First-principles data

When the neutral V_Si defect in willemite-II Si3N4 (28-atom cell, Si-rich) is calculated with MACE-MPA-0 (machine-learned potential), the defect formation enthalpy ΔH_f is 10.91 eV.
When the C_N defect (site 3 of 6) in InGa3Al2N6 (P3m1, No. 156) (1 in 18) is calculated with DFT-PBEsol (remark: doubtful: the moment doesn't fit the electron count, so bands are partly filled on this k-mesh), the calculated maximum gap around the Fermi energy is 0.595 eV and the calculated E_gap (HOMO-LUMO) is 0.000 eV.
We ran DFT-PBE on TaWC2(010) (C2/m, No. 12) (6.2 Å film) (remark: doubtful: it includes the strain energy of another functional's geometry) and found that its surface formation energy is 2.84 J/m².
When Sn3PtSe8 (C2/m, No. 12) is calculated with rev-vdW-DF2, the electron effective mass m* is 0.34 mₑ.